Calculated properties

crystal, symmetry, case, functional, remark, result
orthorhombic BiTa₂O₆F (110) surface, Imma, -, band alignment in G0W0 (on r2SCAN's bands), the crystal distorts in a learned potential, G0W0 ionization potential 8.30 eV; E_vac − E_CBM (G_0W_0) 4.25 eV; G₀W₀ band-edge margin for HER at pH 7 -0.22 eV; OER overpotential χ(O₂) supplied by the G₀W₀ valence band edge at pH 7 3.05 eV; lower of the G0W0 driving forces for HER and OER on the most stable facet at pH 7 -0.22 eV
orthorhombic Cd₂ZnTe₂Se, Imm2, -, r2SCAN meta-GGA, -, crystallographic density D_x 5.64 g cm⁻³; energy above the convex hull of competing phases 46 meV per atom; cohesive energy 2.40 eV per atom
trigonal TlPt₂Se₃ (0001) surface, P3̄m1, -, band alignment in G0W0 (on r2SCAN's bands), -, G0W0 ionization potential 4.96 eV; E_vac − E_CBM (G_0W_0) 4.31 eV; G₀W₀ band-edge margin for HER at pH 7 -0.28 eV; OER overpotential χ(O₂) supplied by the G₀W₀ valence band edge at pH 7 -0.29 eV; lower of the G0W0 driving forces for HER and OER on the most stable facet at pH 7 -0.29 eV
tetragonal PbIn₁₆Ge₇Te₃₂, I4̄, -, HSEsol, -, cell volume per atom 35 Å^3/atom
Cu8AlSi2, Immm, (110) surface, r2SCAN meta-GGA, -, E_surf 1.4 J m-2
tetragonal ordered Hf₀.₂Zr₀.₈N (310) surface, I4/m, -, r2SCAN meta-GGA, -, E_surf 1.6 J m-2
monoclinic Cu₂HgGeTeS₃, Cm, -, r2SCAN meta-GGA, -, bulk modulus 67 GPa
hexagonal La₃NbO₄Br₆ (101̄0) surface, P6₃/m, -, r2SCAN+rVV10, -, semi-local DFT ionization potential (IP) 7.94 eV; electron affinity at the semilocal level 5.29 eV
Ti3NbO, Pm-3m, (111) surface, r2SCAN meta-GGA, -, E_surf 2.3 J m-2
triclinic Cu₈InSn₃S₁₂, P1, -, B3LYP, -, formation energy -0.5 eV per atom
triclinic LiSr₁₅Cu₈Ir₈O₄₈, P1, -, r2SCAN+U, -, bulk modulus 133 GPa
monoclinic Ti₅VC₆, C2/m, oxygen at an interstitial site (Oᵢ), r2SCAN meta-GGA, -, O-induced change in net cell magnetic moment (one atom added) 0.00 Bohr magnetons
LuY15Ag16Se32, P1, -, HSE06 hybrid DFT, -, formation energy -1.4 eV per atom
tetragonal Hg₂Cd₂ZnTe₅, I4̄m2, nitrogen at an interstitial site (Nᵢ), r2SCAN+rVV10, -, N binding energy (one added atom) -3.15 eV; relaxation volume Ω_rel of an interstitial nitrogen atom 4.4 Å3; N-induced change in net cell magnetic moment (one atom added) 1 Bohr magnetons
tetragonal Fe₈Co (110) surface, I4/mmm, -, r2SCAN meta-GGA, -, "r2SCAN E_ads(H₂O, molecular) -0.51 eV"
triclinic Pb₃P₄O₁₃, P1̄, -, HSE06 hybrid DFT, -, magnetization M 0.0 μB/atom